{"compound": "c-silicon", "system": "divacancy, charge -1, spin 1/2, about Cs symmetry, nucleus: Si with 4 Si at 2.35 to 2.37 Å, 8.86 Å from the atom with the most spin, mean of 2 alike", "method": "DD-PBE0 on HSE06 geometries", "remark": "the ground state is unsure; may not be the lowest state of this charge; may be spin-contaminated; not the lowest state that a search found; the isotropic part lacks core polarization", "²⁹Si Fermi contact term [MHz]": 19.5, "silicon-29 dipolar hyperfine coupling constant (A∥ − A_iso)/2 [MHz]": 3.06}